DFT results

- free-standing (001) slab of monoclinic (P21/c) Hf0.5Zr0.5O2 with 6 cation layers, Hf and Zr in alternate planes, 2×1 cell, bare, doped with 1 Y for Hf and 1 interstitial H per 53 Å² cell, dopants in the second cation layer at the face with the lower vacuum level before doping: r²SCAN+rVV10 (remark: this method missed its lab check; includes a move of the H to the surface) segregation energy from the film's middle (negative if favorable) -0.975 eV per Y
- free-standing HfO2 slab (parent phase: polar orthorhombic Pca21, orientation: (111), cation layers: 6), polarization along c, 1×2 surface cell, positive and negative polar surfaces bearing 2 OH⁻ and 2 H⁺ respectively, Y-doped (2 on Hf sites, with 1 O vacancy, per 90 Å² cell), dopants in the surface cation layer on the negative side: one-shot HSE06 on r²SCAN+rVV10 orbitals and geometries (remark: the same calculation in r2SCAN+rVV10 missed its lab check) segregation energy from the film's middle (negative if favorable) -1.266 eV per Y